FePdAl2 [P4/mmm], Si substituting for Al, 1 in 16 / PBEsol / substitution energy E_sub 0.04 eV
hcp Al, substitutional Cu, 1 in every 36 substituted / r2SCAN / substitution energy E_sub -0.04 eV
Sr2Pt4CuAl3 [P-4m2, #115], Ni-for-Cu substitution, 1 in every 4 substituted / rev-vdW-DF2 (remark: doubtful: it includes the strain energy of another functional's geometry) / substitution energy E_sub 0.26 eV
MgCd4Te5 [R3m, #160], As-for-Te substitution (site 5 of 5), 1 in every 20 substituted / r2SCAN+D3(BJ) (remark: doubtful: it includes the strain energy of another functional's geometry) / substitution energy E_sub 1.77 eV
LiTiP2O7 [P21, #4], Si-for-P substitution (site 2 of 2), 1 in every 8 substituted / HSE06 (remark: doubtful: it includes the strain energy of another functional's geometry) / substitution energy E_sub -0.93 eV
Zn2GeSiN4 [I-4, #82], In-for-Ge substitution, 1 in every 4 substituted / PBEsol / substitution energy E_sub 3.04 eV
Ba2AgZn3In4 [C222, #21], Ga-for-In substitution (site 2 of 3), 1 in every 12 substituted / r2SCAN / substitution energy E_sub 0.19 eV
HfZr2TaSe8 [P2/m, #10], S-for-Se substitution (site 3 of 4), 1 in every 16 substituted / LDA (remark: doubtful: it includes the strain energy of another functional's geometry) / substitution energy E_sub -0.47 eV
A15 Nb3Si [Pm-3n, #223], Ni-for-Nb substitution, 1 in every 24 substituted / r2SCAN+rVV10 / substitution energy E_sub 0.04 eV
ZrTiSe3Te [P3m1, #156], Nb-for-Ti substitution, 1 in every 4 substituted / r2SCAN (remark: doubtful: it includes the strain energy of another functional's geometry) / substitution energy E_sub 1.18 eV
Pd2Si [P31m, #157], Cd-for-Pd substitution (11-fold site), 1 in every 18 substituted / MACE-MPA-0 (machine-learned potential) / substitution energy E_sub 1.21 eV
In2Al4N3P3 [P1], Zn substituting for In (site 1 of 2), 1 in 4 / LDA (remark: doubtful: it includes the strain energy of another functional's geometry) / substitution energy E_sub -1.31 eV
Hf5SnSb2 [C2/c], Ge substituting for Sn, 1 in 4 / r2SCAN+D3(BJ)-ATM / substitution energy E_sub -0.86 eV
Ag3PS4 [Pmn21, #31], Au-for-P substitution, 1 in every 4 substituted / MACE-MPA-0 (machine-learned potential) / substitution energy E_sub 2.86 eV
CdHgZn2Te4 [R3m, #160], Mg-for-Zn substitution (site 2 of 2), 1 in every 8 substituted / PBEsol / substitution energy E_sub -0.85 eV
ZnO [P3m1, #156], Al-for-Zn substitution (site 6 of 6), 1 in every 18 substituted / PET-OMat-S+D3(BJ) (machine-learned potential) / substitution energy E_sub -2.78 eV
Au5Sn [R32, #155], Ir-for-Au substitution (next to 10 Au and 2 Sn), 1 in every 20 substituted / vdW-DF-cx (remark: doubtful: it includes the strain energy of another functional's geometry) / substitution energy E_sub 1.11 eV
ScSbSe3, Ge-for-Sb substitution in a sheet, 1 in every 4 substituted / SevenNet-l3i5 (machine-learned potential) / substitution energy E_sub 0.08 eV
Ba5Bi2OSe [P4/mmm, #123], Sb-for-Se substitution, 1 in every 4 substituted / PET-OMat-S (machine-learned potential) / substitution energy E_sub 1.86 eV
MgZnGaAl2 [I4mm, #107], Hg-for-Al substitution, 1 in every 10 substituted / HSE06 / substitution energy E_sub 0.32 eV
Hf2NiP [P-1], Se substituting for P, 1 in 8 / BEEF-vdW (remark: doubtful: it includes the strain energy of another functional's geometry) / substitution energy E_sub 1.05 eV
K2NaIrCl6 [I4/m], F substituting for Cl (2-fold site), 1 in 18 / PBEsol / substitution energy E_sub -1.26 eV
Ti6NbBi [Amm2, #38], Sb-for-Bi substitution, 1 in every 4 substituted / PBEsol / substitution energy E_sub -0.92 eV
IrAl2 [P31m, #157], Sn-for-Al substitution (13-fold site), 1 in every 36 substituted / rev-vdW-DF2 (remark: doubtful: it includes the strain energy of another functional's geometry) / substitution energy E_sub 1.90 eV
D022 VAl3 [I4/mmm, #139], Ru-for-Al substitution (site 2 of 2), 1 in every 27 substituted / HSE06 / substitution energy E_sub 1.01 eV
RbGaSbH [P3m1, #156], Te-for-Sb substitution, 1 in every 9 substituted / PBEsol (remark: doubtful) / substitution energy E_sub -0.05 eV
ZrAg5 [C2/m, #12], Cu-for-Ag substitution (next to 12 Ag), 1 in every 30 substituted / HSE06 / substitution energy E_sub 0.29 eV
Y3Ag4InS8 [C2/m, #12], Cu-for-Ag substitution (site 1 of 3), 1 in every 8 substituted / PBEsol (remark: doubtful) / substitution energy E_sub 0.08 eV
CaIn2O4 [Cmcm, #63], P-for-O substitution (next to 2 Ca and 3 In), 1 in every 16 substituted / AM05 (remark: doubtful: it includes the strain energy of another functional's geometry) / substitution energy E_sub 5.93 eV
Pt2Zn3Sn2 [P63/mmc, #194], As-for-Sn substitution, 1 in every 12 substituted / optPBE-vdW (remark: doubtful: it includes the strain energy of another functional's geometry) / substitution energy E_sub 0.48 eV
Pd4Ag5 [I4/mmm], Cd substituting for Ag (next to 6 Ag and 6 Pd), 1 in 15 / r2SCAN+SOC (remark: doubtful: it includes the strain energy of another functional's geometry) / substitution energy E_sub -0.80 eV
SrZn2P2 [I4/mmm, #139], Ag-for-Zn substitution, 1 in every 10 substituted / PBEsol / substitution energy E_sub 0.64 eV